## NiSi2, A step (close-packed, with a square microfacet) on the (111) surface, fluorite structure, unreconstructed, one layer high
r2SCAN+rVV10 on rescaled PBEsol geometries results
remark: this method missed its lab check
step formation energy β per unit length extrapolated to infinite terrace width from 5.5–15.4 Å wide terraces: 200.7 meV/Å